LaSc2Ag2 (space group P4/mbm) was studied in r2SCAN, where its log moment slope with log volume equals 0.47 and its hydrostatic bulk modulus equals 64.0 GPa.
tetragonal Hf₅SnGe₂ (space group I4/mcm, #140) was studied in r2SCAN, where its colour CIELAB (L*) equals 73, its colour CIELAB (a*) equals 0.00, its colour CIELAB (b*) equals 2 and its colour CIELAB (C*) equals 2.